Calculated properties

| compound | space group | case | functional | result |
|---|---|---|---|---|
| MnSi$_2$ | Cmce, orthorhombic | - | r2SCAN | atomic volume 13.0 Å^3/atom |
| NiB$_8$ | Pm, monoclinic | - | r2SCAN | atomic volume 7.8 Å^3/atom |
| Pt2GaB2 | P-1 | - | r2SCAN | E$_{form}$ -0.19 eV atom⁻¹ |
| Sc$_5$C$_3$As | Cmcm, orthorhombic | - | r2SCAN | ρ$_{calc}$ 3.99 g/cm³; energy relative to competing phases 19 meV/atom; cohesive energy of the solid 5.94 eV atom⁻¹; total density of states (TDOS) at E$_F$ 0.20 per eV per atom |
| Ti$_2$GeO$_3$ | P4/mmm, tetragonal | - | r2SCAN+U | E$_{form}$ -2.27 eV atom⁻¹ |
| Ba$_2$NiAs$_2$ | P6$_3$/mmc, hexagonal | - | r2SCAN | atomic volume 28.6 Å^3/atom |
| VO | Cmcm, orthorhombic | (023)-oriented surface | r2SCAN | surface energy 1.71 J m-2 |
| orthorhombic ZnSiN$_2$ | Pna2$_1$, orthorhombic | (120)-oriented surface | r2SCAN | surface energy 2.22 J m-2 |
| Ca$_3$Ru$_4$Ge$_4$ | I-43m, cubic | - | r2SCAN+DMFT at 600 K with a fixed double counting | share of the density of states projected onto magnetic ions at the poorer gap edge in dynamical mean-field theory (0 if there is no gap or a wide band sets it) 0.00 % |
| Ni$_3$Ga$_2$As | Pnma, orthorhombic | (101)-oriented surface, no spin | PBEsol | work function Φ 4.64 eV |
| W$_2$CuSn | P3, trigonal | - | r2SCAN | cohesive energy of the solid 5.71 eV atom⁻¹; total density of states (TDOS) at E$_F$ 0.326 per eV per atom |
| Hf2ZrTaFe8 | P3m1 | - | r2SCAN with spin-orbit coupling in second variation | orbital contribution μ$_L$ to the moment of the most magnetic atom in r²SCAN 0.057 Bohr magnetons |
| Cr$_4$O$_7$ | P-1, triclinic | - | r2SCAN+U | computed band gap 0.00 eV |
| Y6Mn3Ni7Ga2 | C2/m | - | r2SCAN | atomic volume 16.7 Å^3/atom |
| FeMoO₃ | C2/m | - | r2SCANh | computed band gap 0.96 eV |
| YHf$_3$N$_3$ | P2$_1$/m, monoclinic | - | r2SCAN | ρ$_{calc}$ 11.29 g/cm³; energy relative to competing phases 10 meV/atom; cohesive energy of the solid 7.07 eV atom⁻¹; total density of states (TDOS) at E$_F$ 0.29 per eV per atom |
| CsFeI$_3$ | C2/c, monoclinic | - | r2SCAN+U+rVV10 | computed band gap 2.51 eV |
| LiMn$_2$Co$_2$Sb$_2$ | P-4m2, tetragonal | - | r2SCAN | computed band gap 0.00 eV |
| CuAl$_3$As$_2$Se$_2$ | P-4m2, tetragonal | - | HSE06 | computed smallest direct band-gap energy E$_g$,dir 2.03 eV |
| VMn$_4$B$_3$ | I4/mcm, tetragonal | (201)-oriented surface | r2SCAN | surface energy 2.85 J m-2 |
| TcCo$_3$ | P6$_3$/mmc, hexagonal | - | r2SCAN | largest atom-resolved magnetic moment 1.49 Bohr magnetons; saturation magnetization 0.00 T; absolute value of the spin polarization at E$_F$ 0.00 %; energy gain of the FM state over the most stable alternative spin configuration -48 meV per magnetic atom |
| YSiBO$_5$ | C2/c, monoclinic | - | r2SCAN | total magnetic moment per atom 0.00 μB/atom |
| CuScSiS4 | I-4 | - | r2SCAN | total magnetic moment per atom 0.00 μB/atom |
| SrMo$_6$Se$_6$ | P-1, triclinic | - | r2SCAN+rVV10 | E$_{form}$ -0.81 eV atom⁻¹ |